Relaxed structures from a DFT study of these cases:
- C on O's site with added H near the interface of amorphous HfO2 on amorphous InGaZn4O7
- C on O's site near the interface of amorphous HfO2 on amorphous InGaZn4O7

They can include metastable forms and reference structures, such as a clean host or a free molecule. Learned potentials proposed many of the starting structures, and made any amorphous part.

A periodic cell (CGa11HHf40In11O156Zn44, charge +3), relaxed in r2SCAN:
264
Lattice="11 0 0 0 11 0 0 0 26.5684" pbc="T T T"
O 4.354 8.501 0.177
O 10.936 7.063 0.565
In 1.539 2.456 0.787
O 2.823 6.42 0.788
O 9.72 9.448 0.91
O 6.739 8.886 0.979
Zn 0.174 10.726 1.022
Zn 7.35 7.046 1.094
O 6.222 5.476 1.323
Zn 5.91 1.702 1.394
O 1.172 4.381 1.407
Zn 2.826 8.344 1.457
O 5.143 10.898 1.549
In 7.973 10.442 1.582
O 1.815 9.907 1.702
Zn 4.507 5.993 1.943
O 10.912 1.498 1.969
Zn 3.333 0.017 2.204
Zn 10.259 7.962 2.177
O 7.807 1.345 2.346
O 2.626 1.851 2.496
O 5.469 3.162 2.566
O 8.955 3.98 2.584
Zn 5.494 9.118 2.572
Ga 9.349 2.213 2.74
Zn 6.995 4.266 2.663
Zn 1.733 5.606 2.689
O 8.541 7.134 2.744
O 4.224 7.715 2.906
O 3.466 5.271 3.524
O 0.267 6.487 3.622
O 7.054 9.868 3.617
Zn 1.004 1.589 3.652
In 3.831 3.11 3.757
In 9.246 5.538 3.943
O 10.264 9.12 4.027
O 4.064 10.581 4.067
Zn 8.222 8.486 4.199
Zn 5.902 0.205 4.477
O 10.044 1.736 4.476
O 7.282 4.901 4.579
Ga 3.687 6.946 4.608
O 2.247 8.318 4.706
Ga 0.44 7.925 4.823
O 5.217 2.042 5.028
O 1.997 3.026 4.957
Zn 10.164 10.822 5.007
O 1.304 0.224 5.247
Ga 2.786 10.022 5.191
Zn 6.545 3.367 5.415
Zn 1.189 4.76 5.532
O 10.25 4.767 5.694
O 8.383 7.312 5.743
O 5.146 7.393 5.671
O 2.6 5.959 5.988
Zn 6.611 6.139 6.008
Zn 9.684 2.87 6.089
Ga 1.639 1.77 6.314
O 8.959 10.473 6.464
O 6.119 10.91 6.511
O 0.276 7.606 6.62
Zn 5.304 9.027 6.726
O 7.863 2.47 6.78
O 5.406 4.464 6.751
Zn 4.954 1.501 6.853
O 3.369 9.523 6.92
Zn 8.287 8.784 7.109
Ga 7.726 0.627 7.203
O 0.259 2.507 7.193
In 9.698 6.242 7.227
Zn 2.12 7.572 7.215
O 3.072 1.292 7.346
Zn 3.772 5.196 7.376
O 7.677 5.558 7.771
H 0.14 0.1 7.951
O 6.55 8.614 8.181
In 6.688 3.84 8.371
C 0.279 10.111 8.435
Ga 3.096 10.749 8.417
O 3.351 6.872 8.535
O 5.439 2.158 8.611
O 8.983 7.724 8.642
O 1.466 9.743 8.626
Zn 0.654 3.593 8.786
O 2.614 4.176 8.796
O 10.698 5.28 8.795
O 7.928 0.405 9.039
Zn 3.578 2.57 9.27
In 7.057 6.809 9.389
Zn 4.28 8.162 9.603
O 4.401 10.082 9.55
In 9.998 9.066 9.849
O 2.6 0.945 9.936
O 5.483 5.244 9.892
Zn 9.162 1.596 10.045
In 6.732 9.872 9.972
O 0.001 2.352 10.113
O 7.714 3.178 10.229
In 3.123 5.619 10.295
Ga 10.271 6.049 10.39
Zn 6.207 1.917 10.456
O 0.195 7.594 10.73
O 10.401 10.966 10.713
O 5.928 8.03 10.774
Ga 1.018 0.816 10.911
O 8.427 6.213 10.907
O 4.391 2.724 11.075
O 3.423 7.508 11.292
O 8.415 9.252 11.302
O 6.113 0.289 11.373
Zn 5.422 4.299 11.524
In 3.922 10.974 11.545
Zn 8.403 4.385 11.644
O 10.49 4.782 11.73
Zn 1.694 8.315 11.807
O 1.891 10.268 11.886
Zn 10.673 2.909 12.009
O 2.482 4.792 12.124
Zn 9.278 10.748 12.315
O 9.068 1.745 12.391
Zn 2.916 2.784 12.389
Zn 8.202 7.603 12.378
Ga 4.934 7.867 12.531
O 1.165 1.816 12.597
Zn 0.757 5.484 13.042
O 4.831 9.656 13.062
O 3.945 1.135 13.337
Zn 6.43 10.934 13.26
O 5.242 4.239 13.388
O 1.237 7.318 13.427
O 6.55 7.276 13.383
O 8.201 4.271 13.568
Zn 1.176 10.938 13.695
O 10.33 10.095 13.814
Zn 3.538 5.212 13.924
O 9.241 6.884 13.935
O 6.65 1.755 14.042
Ga 8.342 2.454 13.981
O 4.014 7.122 13.986
Zn 6.566 5.396 14.068
Zn 10.624 8.185 14.194
O 7.592 9.784 14.253
O 2.939 3.266 14.365
O 10.938 4.361 14.549
Zn 3.97 10.559 14.635
Hf 4.877 2.406 14.755
O 2.281 9.705 14.824
Hf 1.19 2.839 15.14
Hf 2.42 7.606 15.191
O 9.5 1.695 15.26
Hf 9.283 5.379 15.326
Hf 6.997 8.122 15.376
O 1.215 0.913 15.466
Hf 9.103 10.549 15.482
O 2.644 5.678 15.726
O 7.266 6.105 15.747
O 0.519 7.712 15.914
O 4.763 0.76 16.016
O 5.004 3.808 16.163
O 8.152 3.858 16.185
O 8.711 8.546 16.211
O 7.663 0.484 16.595
O 5.867 9.03 16.739
O 10.59 10.025 16.666
O 1.795 3.322 16.909
O 2.992 8.633 16.925
Hf 1.572 10.287 16.856
O 5.072 6.28 17.101
O 9.771 6.021 17.166
Hf 8.746 2.212 17.263
Hf 3.337 4.785 17.394
Hf 6.527 4.753 17.424
Hf 10.357 7.955 17.545
Hf 5.87 0.064 17.63
O 1.966 0.746 18.093
O 10.216 3.526 18.094
Hf 4.437 7.84 18.099
O 10.079 1.012 18.32
O 7.203 2.86 18.326
O 0.846 9.096 18.504
Hf 0.844 2.286 18.582
O 4.891 4.245 18.653
O 2.952 6.355 18.668
O 7.625 5.86 18.775
O 4.698 9.857 18.815
O 8.931 8.617 18.964
O 7.36 0.193 19.063
O 5.078 1.46 19.19
Hf 9.517 5.146 19.232
O 2.261 3.84 19.266
O 0.174 6.702 19.306
Hf 9.212 10.612 19.608
O 5.573 7.444 19.827
Hf 4.132 3.198 20.166
Hf 7.118 1.968 20.326
Hf 1.716 5.602 20.301
Hf 7.632 7.664 20.275
O 8.583 3.6 20.393
Hf 1.063 8.774 20.428
O 0.544 1.952 20.534
Hf 4.336 10.91 20.495
O 2.376 10.286 20.594
O 10.852 4.631 20.808
O 8.88 1.097 20.884
O 8.88 6.354 20.999
O 10.789 10.27 20.973
O 3.305 1.598 21.149
O 2.533 7.485 21.068
O 5.844 3.354 21.172
O 8.254 9.488 21.278
O 3.47 4.862 21.355
O 6.084 0.491 21.454
Hf 9.923 2.717 21.599
Hf 4.671 7.276 21.698
O 4.69 9.366 21.82
Hf 1.553 0.718 21.865
O 10.915 7.843 22.046
O 6.678 7.909 22.174
O 1.309 5.712 22.473
Hf 10.09 5.877 22.585
O 7.815 2.475 22.723
O 5.739 5.809 22.672
Hf 6.544 9.968 22.688
O 1.573 2.953 22.85
Hf 9.894 9.77 22.853
O 10.777 1.008 22.984
Hf 6.471 3.984 23.038
O 1.425 9.638 22.955
O 10.21 3.855 23.258
Hf 2.785 4.378 23.252
Hf 1.604 7.595 23.35
O 8.213 5.386 23.535
O 3.648 7.304 23.458
O 4.554 3.354 23.646
O 8.248 10.757 23.578
O 2.493 0.783 23.719
O 8.881 8.098 23.73
Hf 7.059 7.02 24.109
O 5.68 0.518 24.263
Hf 0.373 2.367 24.509
O 10.979 6.658 24.514
O 6.067 8.843 24.527
Hf 7.708 1.385 24.648
O 10.693 9.672 24.793
Hf 4.049 1.727 24.86
O 2.467 5.574 24.9
Hf 1.789 10.329 24.938
O 7.087 3.444 25.032
Zn 9.017 4.047 24.956
O 9.467 1.977 25.197
O 2.1 8.334 25.233
O 5.563 6.035 25.298
O 2.301 2.881 25.409
Hf 3.86 7.054 25.505
Hf 9.848 8.038 25.635
O 10.867 4.043 25.726
O 3.602 10.909 25.827
O 8.166 6.988 25.911
O 0.846 0.815 26.036
Hf 5.51 10.078 26.098
Zn 5.827 4.298 26.302
Hf 0.981 5.574 26.308
O 7.201 0.332 26.357
O 4.946 2.541 26.442

A periodic cell (CGa11HHf40In11O156Zn44, charge +2, net moment 1 μB), relaxed in r2SCAN:
264
Lattice="11 0 0 0 11 0 0 0 26.5684" pbc="T T T"
O 4.373 8.574 0.145
O 2.936 6.439 0.64
O 10.967 7.082 0.555
In 1.528 2.464 0.824
O 6.77 8.913 0.907
O 9.723 9.452 0.907
Zn 0.17 10.747 1.026
Zn 7.325 7.058 1.062
O 6.169 5.521 1.329
Zn 5.911 1.733 1.4
O 1.301 4.423 1.448
Zn 2.8 8.321 1.393
O 1.805 9.891 1.641
In 7.978 10.463 1.558
O 5.151 10.922 1.551
Zn 4.411 6.005 1.929
O 10.895 1.523 2.005
Zn 10.231 7.917 2.167
Zn 3.316 10.98 2.187
O 7.798 1.358 2.34
O 2.651 1.798 2.462
Zn 5.497 9.093 2.458
O 5.459 3.178 2.588
O 8.893 4.027 2.595
Ga 9.318 2.267 2.719
Zn 6.931 4.343 2.685
O 8.475 7.15 2.756
O 4.186 7.777 2.872
Zn 1.529 5.115 3.183
O 3.493 5.356 3.578
O 0.16 6.457 3.639
O 7.013 9.87 3.568
Zn 1.007 1.753 3.708
In 3.769 3.148 3.7
In 9.171 5.563 3.979
O 10.216 9.085 3.994
O 3.971 10.58 4.087
Zn 8.137 8.486 4.211
Zn 5.804 0.176 4.395
O 1.745 3.445 4.399
O 9.965 1.813 4.473
O 7.196 4.959 4.628
Ga 3.64 6.988 4.565
O 2.181 8.287 4.718
Zn 10.122 10.878 4.716
Ga 0.387 7.875 4.817
O 5.112 2.068 5.012
O 1.235 0.24 5.133
Ga 2.712 10.001 5.206
Zn 6.4 3.425 5.43
O 5.041 7.37 5.707
O 10.086 4.822 5.763
O 8.32 7.39 5.84
Zn 1.109 4.52 5.882
Zn 9.559 2.934 6.052
Zn 6.551 6.183 6.099
O 2.402 5.954 6.162
O 8.9 10.602 6.192
O 5.972 10.83 6.423
O 0.067 7.769 6.641
Zn 4.714 1.381 6.736
Ga 1.151 1.198 6.757
O 7.75 2.473 6.751
Zn 5.304 8.957 6.795
O 5.387 4.537 6.851
Zn 9.142 8.894 6.948
Ga 7.59 0.587 7.016
O 0.423 2.858 6.951
O 3.218 9.426 6.972
In 9.551 6.241 7.261
Zn 2.033 7.594 7.303
O 2.907 1.14 7.354
Zn 3.745 5.326 7.444
O 7.664 5.529 7.934
H 10.257 10.61 7.914
C 0.313 10.844 7.997
In 6.603 3.709 8.415
O 6.221 8.341 8.398
O 5.252 2.072 8.485
O 1.061 9.828 8.545
Ga 2.896 10.599 8.465
Zn 0.724 3.83 8.704
O 10.733 5.472 8.747
O 3.329 6.988 8.718
O 7.678 0.343 8.821
O 9.132 8.357 8.794
O 2.65 4.2 8.874
Zn 3.429 2.491 9.262
In 6.852 6.563 9.572
Zn 4.548 8.282 9.665
O 4.252 10.251 9.672
Zn 5.701 0.778 9.829
Ga 0.432 1.027 9.757
O 2.24 0.92 9.875
O 10.757 2.669 9.909
In 7.498 9.465 9.9
O 5.379 5.033 9.988
In 10.613 8.998 10.209
O 7.414 3.217 10.399
In 3.293 5.622 10.402
O 10.127 0.011 10.478
Zn 8.313 1.435 10.475
Ga 10.359 5.962 10.455
O 0.577 7.303 10.792
O 8.515 6.176 10.859
O 6.201 8.059 10.926
O 4.245 2.171 11.053
O 6.901 0.138 11.193
Zn 5.643 3.533 11.383
O 3.72 7.4 11.54
O 8.886 8.996 11.531
In 3.397 0.033 11.606
Zn 8.473 4.355 11.649
O 10.525 4.672 11.756
Zn 10.76 2.752 11.899
O 1.579 9.983 11.88
Zn 1.977 8.121 12.037
O 2.466 4.724 12.124
Zn 9.428 10.722 12.343
O 9.103 1.693 12.352
Zn 2.835 2.722 12.415
Zn 8.29 7.451 12.54
Ga 5.165 8.025 12.614
O 4.803 9.841 12.651
O 1.084 1.897 12.952
Zn 0.663 5.473 13.138
Zn 6.449 10.864 13.058
O 5.173 4.061 13.199
O 6.555 7.04 13.397
O 3.751 1.022 13.463
O 8.213 4.159 13.545
O 1.457 7.186 13.633
Zn 1.071 10.91 13.691
Zn 3.52 5.017 13.801
O 9.561 6.705 13.849
O 6.589 1.678 13.89
O 10.242 9.998 13.916
Ga 8.309 2.344 13.957
Zn 6.515 5.131 13.988
Zn 10.766 8.136 14.314
O 7.233 9.597 14.313
O 2.954 3.206 14.431
O 10.954 4.293 14.611
O 4.538 8.146 14.603
Zn 4.1 10.3 14.614
Hf 4.833 2.261 14.74
O 2.224 9.744 14.837
Hf 1.13 2.695 15.019
O 9.396 1.56 15.221
Hf 9.288 5.289 15.313
Hf 2.596 7.735 15.353
O 3.045 5.767 15.497
Hf 6.561 7.868 15.53
Hf 8.809 10.305 15.453
O 1.022 0.844 15.588
O 7.282 5.919 15.614
O 4.77 0.684 16.023
O 5.072 3.806 16.062
O 0.666 7.873 16.082
O 8.508 8.341 16.149
O 8.19 3.758 16.178
O 7.579 0.463 16.572
O 10.329 9.96 16.691
O 1.82 3.317 16.825
Hf 1.379 10.265 16.875
O 5.381 6.581 16.998
O 5.878 9.116 16.985
O 9.806 5.995 17.094
O 2.963 8.769 17.099
Hf 8.756 2.102 17.234
Hf 3.354 4.665 17.208
Hf 6.603 4.731 17.372
Hf 10.207 7.964 17.515
Hf 5.856 0.074 17.68
O 1.954 0.698 18.093
O 10.239 3.5 18.064
Hf 4.484 7.924 18.176
O 10.146 1.008 18.316
O 7.247 2.876 18.32
O 2.981 6.274 18.394
Hf 0.894 2.293 18.528
O 4.894 4.298 18.519
O 0.567 9.227 18.616
O 7.685 5.832 18.727
O 8.84 8.645 18.946
O 7.452 0.267 19.042
O 4.712 9.891 18.961
O 5.1 1.504 19.21
O 2.307 3.828 19.204
Hf 9.565 5.113 19.183
O 0.184 6.68 19.222
Hf 9.302 10.614 19.593
O 5.616 7.418 19.835
Hf 4.184 3.248 20.1
Hf 1.783 5.661 20.13
Hf 7.184 2 20.323
Hf 7.658 7.676 20.284
O 8.627 3.627 20.395
O 0.597 2.008 20.517
Hf 1.113 8.851 20.456
O 2.402 10.368 20.622
Hf 4.365 10.989 20.566
O 2.678 7.54 20.738
O 10.907 4.651 20.777
O 8.945 1.123 20.871
O 8.936 6.375 20.955
O 10.836 10.353 21.032
O 5.889 3.424 21.122
O 3.336 1.702 21.168
O 3.524 4.945 21.243
O 8.313 9.512 21.292
O 6.149 0.53 21.461
Hf 9.978 2.742 21.586
Hf 4.684 7.349 21.686
Hf 1.579 0.797 21.866
O 4.718 9.425 21.866
O 10.941 7.922 22.042
O 6.706 7.95 22.162
O 1.372 5.851 22.351
Hf 10.166 5.88 22.495
O 7.832 2.519 22.703
O 5.726 5.866 22.672
Hf 6.595 10.004 22.697
O 1.645 3.087 22.891
Hf 9.903 9.845 22.863
O 10.817 1.101 22.988
Hf 6.505 4.044 22.999
O 1.51 9.675 22.975
O 10.26 3.911 23.243
Hf 2.858 4.533 23.152
O 3.583 7.335 23.386
Hf 1.544 7.647 23.436
O 8.246 5.449 23.464
O 4.582 3.433 23.632
O 8.274 10.845 23.578
O 2.473 0.884 23.742
O 8.851 8.216 23.772
Hf 7.096 7.055 24.096
O 5.696 0.572 24.261
Hf 0.439 2.452 24.522
O 10.962 6.692 24.487
O 6.052 8.871 24.508
Hf 7.729 1.472 24.649
O 2.45 5.651 24.825
O 10.738 9.684 24.783
Hf 4.056 1.825 24.858
Zn 9.073 4.136 24.934
O 7.132 3.535 25.001
Hf 1.817 10.393 24.954
O 9.497 2.062 25.173
O 5.598 6.092 25.281
O 2.118 8.391 25.273
O 2.338 2.91 25.502
Hf 3.905 7.129 25.454
Hf 9.858 8.062 25.635
O 10.921 4.1 25.751
O 3.623 10.988 25.817
O 8.2 6.96 25.905
O 0.829 0.85 26.042
Hf 5.525 10.149 26.06
O 7.227 0.381 26.344
Zn 5.86 4.361 26.281
O 5.025 2.587 26.422
Hf 1.081 5.604 26.379

A periodic cell (CGa11HHf40In11O156Zn44, charge +2, net moment 1 μB), relaxed in r2SCAN:
264
Lattice="11 0 0 0 11 0 0 0 26.5684" pbc="T T T"
O 4.388 8.607 0.161
O 10.974 7.074 0.512
O 2.957 6.473 0.66
In 1.499 2.475 0.832
O 6.787 8.957 0.92
O 9.768 9.45 0.921
Zn 7.323 7.094 1.066
Zn 0.211 10.743 1.069
O 6.191 5.527 1.32
Zn 5.948 1.761 1.375
Zn 2.854 8.353 1.446
O 1.308 4.439 1.455
O 5.178 10.961 1.531
In 8.03 10.49 1.555
O 1.852 9.925 1.694
Zn 4.453 6.056 1.944
O 10.898 1.542 2.059
Zn 10.221 7.848 2.127
Zn 3.36 0.04 2.193
O 7.831 1.395 2.339
O 2.673 1.85 2.464
Zn 5.541 9.161 2.504
O 5.492 3.164 2.606
O 8.93 4.08 2.709
Zn 6.959 4.351 2.679
O 8.467 7.221 2.742
Ga 9.329 2.313 2.781
O 4.256 7.811 2.904
Zn 1.531 5.199 3.156
O 3.503 5.419 3.582
O 0.16 6.555 3.588
O 7.102 9.947 3.578
Zn 1.049 1.868 3.69
In 3.783 3.229 3.682
In 9.076 5.691 4.09
O 10.211 9.194 4.114
O 4.101 10.59 4.054
Zn 8.176 8.553 4.276
Zn 5.907 0.293 4.356
O 1.76 3.549 4.404
O 9.982 1.837 4.548
O 7.096 4.936 4.609
Ga 3.666 7.041 4.613
O 2.221 8.389 4.646
Zn 10.305 10.955 4.736
Ga 0.44 7.948 4.77
O 5.056 2.081 5.037
O 1.416 0.387 5.154
Ga 2.819 10.055 5.173
Zn 6.363 3.424 5.459
O 8.319 7.224 5.654
O 5.092 7.436 5.735
Zn 1.129 4.79 5.84
O 10.094 4.975 5.806
Zn 9.607 3.113 6.029
Zn 6.549 6.187 6.079
O 2.522 6.125 6.175
O 6.129 10.869 6.365
Ga 1.281 1.523 6.637
O 0.214 7.678 6.58
Zn 4.61 1.304 6.704
Zn 5.467 9.028 6.743
O 7.797 2.612 6.753
O 9.981 10.808 6.767
O 0.63 3.187 6.899
O 5.33 4.486 6.883
O 3.341 9.565 6.935
In 9.446 6.495 7.308
Ga 7.224 0.941 7.406
C 10.515 0.823 7.474
O 2.886 1.237 7.527
Zn 3.731 5.32 7.479
Zn 2.126 7.708 7.463
H 9.812 1.657 7.589
Zn 10.533 9.181 7.588
O 7.57 5.635 7.953
O 5.705 1.785 8.316
In 6.566 3.784 8.446
O 6.371 8.46 8.402
Ga 2.687 10.503 8.497
Zn 0.646 3.934 8.731
O 10.6 5.519 8.744
O 1.228 9.327 8.657
O 8.134 0.314 8.808
O 3.44 7.008 8.842
O 2.622 4.226 8.859
O 9.402 8.264 8.85
Zn 3.062 2.419 9.294
Ga 0.189 0.923 9.435
Zn 4.669 8.398 9.495
In 6.797 6.565 9.654
O 4.111 10.253 9.685
O 10.748 2.627 9.839
In 7.739 9.448 9.801
O 1.99 0.788 9.871
Zn 5.464 0.767 9.978
O 5.352 4.992 9.972
O 7.353 3.213 10.412
In 3.281 5.573 10.437
Zn 8.198 1.435 10.477
Ga 10.274 5.926 10.472
In 10.938 8.937 10.462
O 10.194 10.867 10.483
O 4.226 2.113 10.813
O 8.443 6.153 10.927
O 6.025 8.035 10.914
O 0.617 7.072 10.996
O 6.851 0.031 11.076
Zn 5.57 3.507 11.362
O 8.909 8.915 11.535
In 3.211 10.888 11.602
Zn 8.417 4.305 11.689
O 10.422 4.567 11.742
Zn 10.792 2.644 11.796
O 1.524 9.689 11.914
O 2.372 4.493 11.988
O 3.717 6.867 12.123
Zn 2.065 7.878 12.217
O 9.06 1.641 12.291
Zn 9.387 10.684 12.292
Zn 2.786 2.631 12.409
Zn 8.284 7.431 12.599
O 4.682 9.751 12.645
Ga 5.151 7.948 12.652
O 1.018 1.787 12.976
Zn 6.369 10.79 12.962
O 5.117 4.02 13.162
Zn 0.372 5.507 13.169
O 3.73 1.044 13.296
O 6.551 7.008 13.443
O 8.153 4.112 13.587
Zn 3.415 5.114 13.593
O 6.536 1.622 13.785
O 1.358 7.08 13.801
Zn 0.98 10.876 13.764
Ga 8.263 2.285 13.903
O 9.574 6.641 13.876
O 10.189 9.964 13.886
Zn 6.449 5.077 14.017
O 7.17 9.576 14.263
O 2.929 3.203 14.42
Zn 10.726 8.131 14.393
Zn 4.085 10.249 14.635
Hf 4.801 2.264 14.672
O 10.88 4.238 14.659
O 4.518 8.176 14.707
O 2.189 9.711 14.838
Hf 1.115 2.688 15.001
O 9.324 1.51 15.189
Hf 9.247 5.249 15.39
O 3.098 5.747 15.423
Hf 2.575 7.703 15.439
Hf 8.726 10.313 15.394
O 0.993 0.845 15.611
O 7.253 5.882 15.639
Hf 6.502 7.829 15.557
O 4.726 0.663 15.953
O 5.108 3.763 16.02
O 8.471 8.323 16.108
O 8.18 3.732 16.232
O 0.65 7.925 16.173
O 7.498 0.471 16.517
O 10.252 9.978 16.619
O 1.8 3.318 16.815
Hf 1.315 10.276 16.896
O 5.365 6.578 17.017
O 5.861 9.113 17.001
Hf 3.361 4.635 17.12
O 9.806 6.015 17.148
Hf 8.71 2.047 17.247
O 2.907 8.794 17.174
Hf 6.586 4.703 17.399
Hf 10.109 8.019 17.498
Hf 5.821 0.079 17.659
O 1.944 0.703 18.093
O 10.219 3.499 18.077
Hf 4.457 7.92 18.204
O 10.152 1.011 18.287
O 7.228 2.869 18.344
O 2.952 6.236 18.293
Hf 0.888 2.305 18.522
O 4.861 4.26 18.484
O 0.338 9.388 18.649
O 7.663 5.804 18.745
O 8.738 8.662 18.914
O 7.489 0.301 18.976
O 4.726 9.878 18.964
O 5.072 1.484 19.193
O 2.297 3.805 19.216
Hf 9.541 5.096 19.201
O 0.266 6.843 19.31
Hf 9.347 10.598 19.57
O 5.623 7.412 19.832
Hf 4.167 3.223 20.086
Hf 1.821 5.668 20.087
Hf 7.188 1.978 20.323
Hf 7.646 7.687 20.301
O 8.625 3.631 20.398
Hf 1.063 8.768 20.388
O 0.608 1.992 20.518
O 2.746 7.561 20.608
O 2.381 10.31 20.56
Hf 4.339 10.963 20.556
O 10.929 4.667 20.74
O 8.965 1.111 20.844
O 8.962 6.396 20.938
O 5.879 3.405 21.106
O 10.859 10.335 21.051
O 3.318 1.667 21.175
O 3.563 4.993 21.186
O 8.328 9.509 21.283
O 6.146 0.507 21.428
Hf 9.992 2.728 21.575
Hf 4.675 7.359 21.671
Hf 1.567 0.716 21.833
O 4.692 9.431 21.885
O 10.945 7.967 22.058
O 6.692 7.971 22.167
O 1.4 5.925 22.307
Hf 10.203 5.884 22.469
O 7.839 2.509 22.675
O 5.726 5.867 22.658
Hf 6.565 10.025 22.719
Hf 9.867 9.853 22.842
O 1.711 3.232 22.94
O 10.825 1.133 22.951
Hf 6.528 4.049 22.97
O 1.616 9.706 22.986
Hf 2.942 4.651 23.132
O 10.286 3.924 23.209
O 8.261 5.464 23.438
O 3.563 7.294 23.364
Hf 1.535 7.694 23.453
O 4.611 3.458 23.626
O 8.261 10.857 23.571
O 2.368 0.98 23.77
O 8.835 8.233 23.769
Hf 7.097 7.056 24.089
O 5.707 0.573 24.244
Hf 0.518 2.462 24.481
O 10.961 6.694 24.462
O 6.031 8.868 24.518
Hf 7.753 1.495 24.646
O 10.763 9.665 24.737
Hf 4.053 1.865 24.849
O 2.474 5.667 24.849
Zn 9.117 4.131 24.901
O 7.163 3.557 24.975
Hf 1.827 10.42 24.966
O 9.535 2.072 25.117
O 5.594 6.109 25.275
O 2.138 8.412 25.283
Hf 3.911 7.166 25.467
O 2.375 2.909 25.563
Hf 9.861 8.062 25.614
O 10.962 4.09 25.736
O 3.639 0.007 25.78
O 8.195 6.98 25.901
O 0.825 0.845 26.073
Hf 5.544 10.172 26.065
O 7.26 0.404 26.339
Zn 5.886 4.385 26.258
O 5.072 2.6 26.39
Hf 1.107 5.598 26.378
